the 1L α-In2Se3 (tetrahedral In down)/Ti2CCl2 interface was studied in r2SCAN+rVV10, where its energy per unit area to separate the interface into unrelaxed slabs equals 0.220 J m-2, its interfacial spacing equals 3.447 angstrom, its contact work function equals 4.643 eV and its shift of the vacuum level caused by the 2D overlayer equals 1.413 eV.
Within HSE06 hybrid DFT, the interface of Pt(110) on β-Ga2O3(100) (remark: an idealized interface; the same calculation in r2SCAN failed its lab check on Si and Ge) is found to have a ΦBn of 1.14 eV and a Schottky barrier height for holes of 3.05 eV.
a ZrSi2(010) contact on BaTe(100) was studied in r2SCAN+rVV10 with HSE06 band edges (remark: this method failed a lab check: a barrier's change between two metals on one substrate), where its barrier height ΦBn equals 0.22 eV and its barrier height ΦBp equals 1.82 eV.
R-3m Sb(0001) on Fm-3m Rb2PbCl6(111) was studied in r2SCAN+rVV10 with HSE06 band edges (remark: this method failed a lab check: a barrier's change between two metals on one substrate), where its barrier height ΦBn equals 0.15 eV and its barrier height ΦBp equals 2.13 eV.